DFT results

Compound & Space group & Case & Functional & Remark & Result \\
\hline
Sr6TaO8 & Fm-3m, No. 225 & -1% biaxial strain in the (001) plane & r2SCAN & - & DOS near E_F (about ±0.4 eV) 0.300 states/eV per atom; elastic strain energy 2.176 meV per atom; direction-averaged in-plane stress σ_ip (positive for tension) -1.703 GPa \\
Pd6NiAu & P4/mmm, No. 123 & spins alternating (100) planes & PBEsol & - & DOS near E_F (about ±0.4 eV) 1.586 states/eV per atom; maximum local spin moment 0.763 μ_B; total energy minus that of the run with ferromagnetic starting moments 66.29 meV per Ni atom \\
RhSn4 & P3_121, No. 152 & at 1.5 GPa & PBEsol & - & DOS near E_F (about ±0.4 eV) 0.329 states/eV per atom \\
Ti4ZrSe10 & P-3m1, No. 164 & +2.25% shear strain between [1-100] and [11-20] & r2SCAN+D3(BJ) & - & DOS near E_F (about ±0.4 eV) 0.281 states/eV per atom; elastic strain energy 1.526 meV per atom; shear stress τ 1.015 GPa \\
V5W3Pd4 & I4mm, No. 107 & I4mm order with 67% unlike pairs & AM05 & - & DOS near E_F (about ±0.4 eV) 0.822 states/eV per atom \\
C5Ge4Si7 & Pm, No. 6 & - & r2SCAN & - & DOS near E_F (about ±0.4 eV) 0.226 states/eV per atom \\
FeZn2 & I4/mmm & spins 120° spiral & LDA & - & DOS near E_F (about ±0.4 eV) 0.836 states/eV per atom; maximum local spin moment 2.136 μ_B; total energy with respect to the ferromagnetically initialised state 234.3 meV per Fe atom \\
Zr2Zn3Ga & Fmmm & - & PBEsol & - & DOS near E_F (about ±0.4 eV) 0.518 states/eV per atom \\
TaWMo2Se8 & P-6m2, No. 187 & -1.5% biaxial strain in the (0001) plane & r2SCAN+rVV10 & - & DOS near E_F (about ±0.4 eV) 0.208 states/eV per atom; elastic strain energy 7.094 meV per atom; direction-averaged in-plane stress σ_ip (positive for tension) -3.581 GPa \\
Hf3C2Sb & P6_3/mmc, No. 194 & +0.75% biaxial strain in the (0001) plane & r2SCAN & - & DOS near E_F (about ±0.4 eV) 0.335 states/eV per atom; elastic strain energy 1.877 meV per atom; direction-averaged in-plane stress σ_ip (positive for tension) 2.490 GPa \\
Sb5BP6 & C2/m, No. 12 & - & AM05 & - & DOS near E_F (about ±0.4 eV) 0.274 states/eV per atom \\
TiNb3S4Se4 & P3m1 & - & HSE06+D3(BJ) & - & DOS near E_F (about ±0.4 eV) 0.191 states/eV per atom; DOS spin polarization near E_F -51.11 %; maximum local spin moment 0.566 μ_B \\
PI5 & P4/nmm, No. 129 & - & LDA & doubtful & DOS near E_F (about ±0.4 eV) 0.762 states/eV per atom \\
sigma-phase Ta2Al & - & - & HSE06 & - & DOS near E_F (about ±0.4 eV) 0.425 states/eV per atom \\
Sn3Si4C2Ge5 & R3m, No. 160 & - & PBEsol & - & DOS near E_F (about ±0.4 eV) 0.175 states/eV per atom \\
Ca3La6BC2Pb3 & C2/m, No. 12 & - & r2SCAN & - & DOS near E_F (about ±0.4 eV) 0.438 states/eV per atom \\
YZnPb & P6_3/mmc, No. 194 & -2.25% biaxial strain in the (11-20) plane, other dimensions held & HSE06 & - & DOS near E_F (about ±0.4 eV) 0.137 states/eV per atom \\
Fe3PbTe2 & P63/mmc & on the lattice of Fe3GeTe2 & rVV10 & - & DOS near E_F (about ±0.4 eV) 0.890 states/eV per atom; DOS spin polarization near E_F -29.21 %; elastic stiffness constant C11 178.7 GPa; elastic stiffness constant C12 126.3 GPa; elastic stiffness constant C13 35.58 GPa; elastic stiffness constant C33 70.99 GPa \\
LuSe2 & Pmmn, No. 59 & - & HSE06 & - & DOS near E_F (about ±0.4 eV) 0.097 states/eV per atom \\
CuMn2O4 & Fd-3m, No. 227 & spins up-up-down-down & SOGGA11 & - & DOS near E_F (about ±0.4 eV) 0.710 states/eV per atom; maximum local spin moment 2.472 μ_B; relative total energy (ferromagnetic start = 0) 87.44 meV per Mn atom \\
TaTi4S7Se3 & P3m1, No. 156 & - & vdW-DF & - & DOS near E_F (about ±0.4 eV) 0.363 states/eV per atom \\
PdSiTe & Pca2_1, No. 29 & +1% biaxial strain in the (100) plane & TM & doubtful: the average over energy may be far from the value at the Fermi level itself, and can even change the other way & DOS near E_F (about ±0.4 eV) 0.221 states/eV per atom \\
Ag4Co3IrTe8 & R-3m, No. 166 & - & TM & - & DOS near E_F (about ±0.4 eV) 0.347 states/eV per atom \\
Hf3MoS5Te3 & P3m1, No. 156 & - & MS-PBEl & - & DOS near E_F (about ±0.4 eV) 0.394 states/eV per atom \\